Computed values

We ran r2SCAN+rVV10 on amorphous As13Sb20Se56S11 (at.%) (remark: a learned potential made the glass) and found that its harmonic heat capacity (100 K) is 0.218 J/(g K), its harmonic heat capacity (150 K) is 0.257 J/(g K), its harmonic heat capacity (200 K) is 0.275 J/(g K), its harmonic heat capacity (250 K) is 0.285 J/(g K), its harmonic heat capacity (300 K) is 0.291 J/(g K) and its harmonic heat capacity (400 K) is 0.297 J/(g K). When amorphous SiO2–La2O3–B2O3 (67.5 mol% SiO2, 22.5 mol% La2O3, 9.9 mol% B2O3) is calculated with r2SCAN+rVV10 (remark: a learned potential made the glass), the harmonic heat capacity (100 K) is 0.210 J/(g K), the harmonic heat capacity (150 K) is 0.306 J/(g K), the harmonic heat capacity (200 K) is 0.381 J/(g K), the harmonic heat capacity (250 K) is 0.442 J/(g K), the harmonic heat capacity (300 K) is 0.492 J/(g K) and the harmonic heat capacity (400 K) is 0.566 J/(g K). When amorphous Ni54Ti27Hf19 (at.%) is calculated with r2SCAN (remark: a learned potential made the glass), the harmonic heat capacity (500 K) is 0.310 J/(g K) and the harmonic heat capacity (600 K) is 0.312 J/(g K). We ran r2SCAN on amorphous W56N39Si5 (remark: a learned potential made the glass) and found that its harmonic heat capacity (100 K) is 0.0977 J/(g K), its harmonic heat capacity (150 K) is 0.129 J/(g K), its harmonic heat capacity (200 K) is 0.152 J/(g K), its harmonic heat capacity (250 K) is 0.169 J/(g K), its harmonic heat capacity (300 K) is 0.182 J/(g K) and its harmonic heat capacity (400 K) is 0.198 J/(g K). We ran r2SCAN+rVV10 on amorphous In20Ge10As6Se64 (at.%) (remark: a learned potential made the glass) and found that its harmonic heat capacity (500 K) is 0.288 J/(g K) and its harmonic heat capacity (600 K) is 0.289 J/(g K). When amorphous C37Si32N31 (2.604 g/cm3) is calculated with r2SCAN+rVV10 (remark: a learned potential made the glass), the harmonic heat capacity (100 K) is 0.166 J/(g K), the harmonic heat capacity (150 K) is 0.327 J/(g K), the harmonic heat capacity (200 K) is 0.482 J/(g K), the harmonic heat capacity (250 K) is 0.620 J/(g K), the harmonic heat capacity (300 K) is 0.738 J/(g K) and the harmonic heat capacity (400 K) is 0.918 J/(g K). When amorphous SiO2–ZrO2 (88 mol% SiO2, 12 mol% ZrO2) is calculated with r2SCAN+rVV10 (remark: a learned potential made the glass), the harmonic heat capacity (500 K) is 0.875 J/(g K) and the harmonic heat capacity (600 K) is 0.931 J/(g K). When amorphous Si59Al24Ba17 oxide is calculated with r2SCAN+rVV10 (remark: a learned potential made the glass), the harmonic heat capacity (100 K) is 0.233 J/(g K), the harmonic heat capacity (150 K) is 0.347 J/(g K), the harmonic heat capacity (200 K) is 0.442 J/(g K), the harmonic heat capacity (250 K) is 0.521 J/(g K), the harmonic heat capacity (300 K) is 0.586 J/(g K) and the harmonic heat capacity (400 K) is 0.683 J/(g K). When amorphous Ge46Te54 is calculated with r2SCAN+rVV10 (remark: a learned potential made the glass), the harmonic heat capacity (100 K) is 0.194 J/(g K), the harmonic heat capacity (150 K) is 0.218 J/(g K), the harmonic heat capacity (200 K) is 0.229 J/(g K), the harmonic heat capacity (250 K) is 0.234 J/(g K), the harmonic heat capacity (300 K) is 0.237 J/(g K) and the harmonic heat capacity (400 K) is 0.240 J/(g K). We ran r2SCAN on amorphous Fe57B25Hf18 (remark: a learned potential made the glass) and found that its harmonic heat capacity (100 K) is 0.172 J/(g K), its harmonic heat capacity (150 K) is 0.236 J/(g K), its harmonic heat capacity (200 K) is 0.275 J/(g K), its harmonic heat capacity (250 K) is 0.300 J/(g K), its harmonic heat capacity (300 K) is 0.317 J/(g K) and its harmonic heat capacity (400 K) is 0.337 J/(g K). We ran r2SCAN+rVV10 on amorphous La62Hf38 oxynitride with 10% N (remark: a learned potential made the glass) and found that its harmonic heat capacity (500 K) is 0.335 J/(g K) and its harmonic heat capacity (600 K) is 0.343 J/(g K). When amorphous HfO2–ZrO2–Al2O3 (69.8 mol% HfO2, 26 mol% ZrO2, 4.2 mol% Al2O3) is calculated with r2SCAN+rVV10 (remark: a learned potential made the glass), the harmonic heat capacity (500 K) is 0.373 J/(g K) and the harmonic heat capacity (600 K) is 0.386 J/(g K).